Simulation summary

We ran r2SCAN meta-GGA on LiOsO2F2 [No. 14] and found that its enthalpy of formation is -2.00 eV/atom. We ran r2SCAN+rVV10 on Ba2CdAsP [No. 36] and found that its enthalpy of formation is -1.12 eV/atom.